Task: estimate the r²SCAN-L result for MgPt2In (I4/mmm) (+1.5% biaxial strain in the (001) plane).
Answer: density of states within about 0.2 eV of the Fermi energy 0.419 states/eV per atom, average v$_{F}$ 6.962 10⁵ m/s, strain-induced change in total energy 4.053 meV/atom and avg. in-plane stress (+ = tension) 1.646 GPa

Q: What does r2SCAN meta-GGA give for LaAlGe (P-6m2) (remark: doubtful)?
A: The average v$_{F}$ is 4.458 10⁵ m/s.

Task: estimate the HSE03 result for Zr3InC (Pm-3m).
Answer: lowest zone-centre optic mode frequency (negative when imaginary) 132.9 cm^-1

Task: estimate the vdW-DF2 result for rhombohedral ordered Cd$_{0.25}$Hg$_{0.75}$Se$_{0.75}$Te$_{0.25}$ (R3m, no. 160).
Answer: bulk modulus 33 GPa

Q: What does EAM (force field) give for tetragonal Ni$_{4}$Ta (I4/m, no. 87)?
A: The lowest zone-centre optic mode frequency (negative when imaginary) is 164.5 cm^-1.

Q: What does TM give for SrAuSi (P63/mmc)?
A: The E$_{f}$ is -0.57 eV per atom.

Q: What does PET-OMat-S (machine-learned potential) give for trigonal Zn$_{3}$Be$_{3}$S$_{4}$Te$_{2}$ (P3m1, no. 156)?
A: The E$_{f}$ is -0.68 eV per atom.

Q: What does r2SCAN meta-GGA give for trigonal ordered Mg$_{0.25}$Hg$_{0.375}$Zn$_{0.375}$Te (P3m1, no. 156)?
A: The lowest zone-centre optic mode frequency (negative when imaginary) is 13.93 cm^-1, the κ$_{l}$,avg (300 K) is 1.480 W/mK, the κ$_{L}$ perpendicular to c at 300 K is 1.815 W/mK and the average κ$_{L}$ at 300 K (isotopically pure) is 1.508 W/mK.

Q: What does DFT (PBEsol) give for PbRhCl6 (R-3m) (remark: doubtful)?
A: The volume per atom is 31.8 Å3/atom.

Task: estimate the PET-OMat-S+D3(BJ) (machine-learned potential) result for monoclinic PtSn$_{2}$S$_{4}$Se$_{2}$ (C2/m, no. 12).
Answer: Hill shear modulus 24.63 GPa, polycrystalline Young's modulus (Hill) 62.05 GPa and VRH Poisson's ratio 0.260

Q: What does r2SCAN meta-GGA give for cubic Cu$_{4}$NbZn (F$\bar{4}$3m, no. 216) (remark: without LO-TO splitting)?
A: The highest-frequency Γ mode without LO–TO splitting is 372 cm^-1.

Task: estimate the r2SCAN meta-GGA result for orthorhombic PtNiW$_{2}$ (Pmmm, no. 47).
Answer: crystallographic density D$_{x}$ 18.07 g/cm3, mean nearest-neighbour (NN) spacing 2.607 Å, unit-cell edge length a 2.680 Å, cell parameter along the b axis 3.984 Å, c-axis length 5.349 Å and average Ni-site bond length (12 nearest neighbors) 2.703 Å